Computed values

Crystal	Space group	System	Method	Remark	Result
tetragonal RhTi2	I4/mmm, tetragonal	Ca_Rh, Ca doping level: 20%	r2SCAN+D3(BJ)	-	N(E) within ~0.4 eV of EF 0.774 states/eV per atom
Sc3Ni4Ge2Si2	Immm	neutral Si-on-Ge antisite, 33-atom cell	HSE	-	N(E) within ~0.4 eV of EF 0.313 states/eV per atom
tetragonal GaInZn	P4/nmm, tetragonal	-	r²SCAN	-	N(E) within ~0.4 eV of EF 0.377 states/eV per atom
trigonal Sn2GeSi9	P3m1, trigonal	-	HSE	-	N(E) within ~0.4 eV of EF 0.054 states/eV per atom
tetragonal ZnZr2ScN	P4/mmm, tetragonal	V_Zr^{0}, 30 atoms per supercell	r2SCAN+D3(BJ)	-	N(E) within ~0.4 eV of EF 0.519 states/eV per atom
tetragonal AlIn2Hf9	P4/mmm, tetragonal	H_i^{0}, 24 atoms per supercell	OFR2	-	N(E) within ~0.4 eV of EF 0.786 states/eV per atom
hexagonal InZnHf4N2	P-6m2, hexagonal	Hf_In^{0}, 32 atoms per supercell	HSE	-	N(E) within ~0.4 eV of EF 0.338 states/eV per atom
tetragonal Ni2TiHfGe4	P4mm, tetragonal	-	DFT-LDA	-	N(E) within ~0.4 eV of EF 0.669 states/eV per atom
CsCl-type CuPd	-	Ta_Pd, substituted fraction x = 1/16	BEEF-vdW	doubtful: the average over energy may be far from the value at the Fermi level itself, and can even change the other way	N(E) within ~0.4 eV of EF 0.442 states/eV per atom
tetragonal Tl4Pd8Pt3Ni	I4/mmm, tetragonal	-	GGA-PBEsol	-	N(E) within ~0.4 eV of EF 0.924 states/eV per atom; spin polarization near the Fermi level -6.21 %; highest spin moment of any atom 0.228 μB; energy relative to the composition-weighted average of PtPd2Tl and NiPd2Tl in their P4/mmm forms 3.789 meV/atom
monoclinic In3Au3S3TeSe2	Cm, monoclinic	-	HSE	doubtful: this method may have relaxed the cell to another structure than the given one	N(E) within ~0.4 eV of EF 0.153 states/eV per atom; energy relative to the composition-weighted average of AuInSTe and AuInSSe in their R3m forms -1.819 meV/atom
trigonal MoW3NbC5	P3m1, trigonal	-	HSE	-	N(E) within ~0.4 eV of EF 0.226 states/eV per atom
TiHf2NbO8	Cmm2	neutral Hf vacancy (site 1 of 2), 24-atom cell	OFR2	doubtful: a missing or small moment may come from starting with too little spin, or none	N(E) within ~0.4 eV of EF 0.371 states/eV per atom; total spin moment per cell 0.000 μB; highest spin moment of any atom 0.000 μB
tetragonal NbTaHfC3	P4mm, tetragonal	V_C^{0} (next to 4 Nb and 2 Ta), 48 atoms per supercell	GGA-PBEsol	-	N(E) within ~0.4 eV of EF 0.293 states/eV per atom
orthorhombic Ni2Co5Rh	Pmmn, orthorhombic	-	HSE	doubtful: the cells may be in different spin or electronic states, so their differences needn't come from the stated change	N(E) within ~0.4 eV of EF 0.401 states/eV per atom; spin polarization near the Fermi level -55.19 %; highest spin moment of any atom 2.170 μB
tetragonal Pt9TiSc2	P4/mmm, tetragonal	V_Pt^{0} (site 2 of 4), 24 atoms per supercell	HISS	-	N(E) within ~0.4 eV of EF 0.374 states/eV per atom
tetragonal NiSrSi	P4/nmm, tetragonal	V_Ni^{0}, 24 atoms per supercell	rMS-RPBEl	-	N(E) within ~0.4 eV of EF 0.595 states/eV per atom
orthorhombic Au3Mn	Fmmm, orthorhombic	V_Au^{0} (site 2 of 3), 32 atoms per supercell	HSE	-	N(E) within ~0.4 eV of EF 0.229 states/eV per atom; total spin moment per cell 0.000 μB; highest spin moment of any atom 4.584 μB
orthorhombic Sn3Ni5	Cmmm, orthorhombic	-	HSE03	-	N(E) within ~0.4 eV of EF 0.368 states/eV per atom
tetragonal CuRh4Fe3	P4/mmm, tetragonal	Mn_Cu, substituted fraction x = 1/4	r²SCAN	-	N(E) within ~0.4 eV of EF 0.444 states/eV per atom; spin polarization near the Fermi level -19.61 %; total spin moment per cell 58.8 μB; highest spin moment of any atom 3.931 μB
hexagonal zirconium(IV) selenide	P6_3/mmc, hexagonal	V_Zr^{0} (site 1 of 2), 36 atoms per supercell	rVV10	-	N(E) within ~0.4 eV of EF 0.337 states/eV per atom
CaAu4Al8Si	P4mm	neutral Au vacancy (site 3 of 4), 28-atom cell	r2SCAN+rVV10	-	N(E) within ~0.4 eV of EF 0.271 states/eV per atom
AgCu7	P2/m	Cd substituting for Cu (site 5 of 5), 1 in 28	BEEF-vdW	-	N(E) within ~0.4 eV of EF 0.287 states/eV per atom
Cu2SiTe4	I-42m	neutral Si vacancy, 35-atom cell	vdW-DF3-opt1	-	N(E) within ~0.4 eV of EF 0.655 states/eV per atom